Computed values

Calculations on the point defect C_N in c-BN (net charge +1 e) with DFT-r2SCAN yield an average partial charge from Bader analysis of 2 boron atoms 4.1 Å away from the defect center of 2.19 e.